## low-density amorphous InGaZnO4 (5.24 g/cm³), O atom (bonded to 2 In and 1 Ga; 3.12 Å from the defect) at interstitial H (charge -1; as H on metal; nearest metals Zn at 1.6 Å, Zn at 1.7 Å, Ga at 3.0 Å, In at 3.1 Å and Zn at 3.1 Å)
r2SCAN meta-GGA results
remark: such values missed their lab check; a learned potential made the glass; usually not the lowest form at this charge; includes a lasting rearrangement of the glass; the sign means little, as η is near 1
electric quadrupole coupling constant C_Q of the O-17 nucleus: 4.49 MHz
EFG tensor asymmetry: 0.92